Computed values

- SrPdP2O6 (R3): r²SCAN (remark: doubtful: the cell is unstable against strain in DFT) elastic constant C11 43.13 GPa, elastic constant C12 26.94 GPa, elastic constant C13 3.91 GPa, elastic constant C33 19.06 GPa, elastic constant C44 -11.23 GPa